Computed values

Y2HfB6 (yttrium hafnium boride) in R-3m, No. 166
functional: DFT-PBEsol
electronic DOS in a window of about ±0.4 eV centered on the Fermi energy: 0.265 states/eV per atom
Voigt–Reuss–Hill shear modulus: 191.0 GPa
Young's modulus (Voigt–Reuss–Hill average): 434.4 GPa
maximum zone-centre phonon frequency ω_max of the modelled cell: 749.8 cm⁻¹
energy of mixing ΔE_mix (reference states: YB2 and HfB2, both in space group P6/mmm): 32.31 meV per atom
Poisson's ratio (Hill): 0.137

ordered InTe0.5Se0.5 in R3m, No. 160
functional: PBE+D3(BJ)
cell parameter a: 4.185 Å
unit-cell parameter c: 25.38 Å
ρ: 5.645 g/cm^3
mean distance to the closest neighbouring atom: 2.754 Å
average spacing between neighboring layers: 8.461 Å

Th2Ag intermetallic in I4/mcm, No. 140
functional: PET-MAD-S 1.6 (machine-learned potential)
Voigt–Reuss–Hill shear modulus: 24.71 GPa
Young's modulus (Voigt–Reuss–Hill average): 66.52 GPa
elastic constant C11: 106.5 GPa
elastic constant C12: 61.74 GPa
elastic constant C13: 47.11 GPa
elastic constant C33: 123.0 GPa

ordered KMgSb0.5As0.5 in C2/c, No. 15, Se_As defect, 1 out of 4
functional: DFT-PBEsol
remark: doubtful
substitution energy E_sub: -0.11 eV

ordered Mg0.75Zn0.25S0.25Se0.25Te0.5 in Pm, No. 6
functional: DFT-PBEsol
average distance between Mg and its 4 nearest neighbours: 2.642 Å
average distance between Zn and its 4 nearest neighbours: 2.544 Å

BaMg2Pb2 intermetallic in P4/nmm, No. 129
functional: DFT-PBEsol
cell parameter a: 4.936 Å
unit-cell parameter c: 12.23 Å
ρ: 6.692 g/cm^3
mean distance to the closest neighbouring atom: 3.065 Å
average distance between Pb and its 4 nearest neighbours: 2.949 Å
measured: a = 5, c = 12.11 Å (CaBe2Ge2 type, X-ray diffraction), density = 6.5 g/cm³ (CaBe2Ge2 type, measured density)

2H-MoTe2 in P63/mmc, No. 194
functional: DFT-PBE
electron effective mass m*: 0.49 m_e

Si4C3Ge in Pmm2, Ga substituting for Si (next to 2 C), 1 in 16
functional: rev-vdW-DF2
remark: doubtful: it includes the strain energy of another functional's geometry
substitution energy E_sub: -0.63 eV

rock-salt ScS in Fm-3m, No. 225, (110) face, 9.1 Å thick layer
functional: DFT (LDA)
electronic DOS in a window of about ±0.2 eV centered on the Fermi energy: 0.748 states/eV per atom

ScFeCl6 (scandium iron chloride), atomically thin sheet
functional: DFT-r2SCAN
ionization potential: 8.05 eV

AuAg intermetallic in R-3m, No. 166, (10-10) face, 5.1 Å thick layer
functional: revPBE
computed VBM–CBM gap: 0.00 eV

δ-TiH2 in Fm-3m, (110) surface, 13.9 Å film
functional: DFT (LDA)
electronic DOS in a window of about ±0.2 eV centered on the Fermi energy: 0.544 states/eV per atom

Mo3CrN4 (molybdenum chromium nitride) in P-3m1, No. 164
functional: DFT-PBE
remark: doubtful
B0: 347 GPa

CsBaI3 (cesium barium iodide) in Pnma, No. 62, (010) face, 10.5 Å thick layer
functional: PET-OMat-S (machine-learned potential)
surface energy σ: 0.15 J/m^2

InAl2P3 in P3m1, neutral P vacancy (next to 3 Al and 1 In), 24-atom cell, from the pure elements
functional: PBEsol+D3(BJ)
remark: doubtful: it includes the strain energy of another functional's geometry
formation enthalpy: 3.76 eV

Hg2Mg3S4Se in R3m, (11-20) surface, 6.2 Å film
functional: DFT-PBEsol
ionization potential: 5.66 eV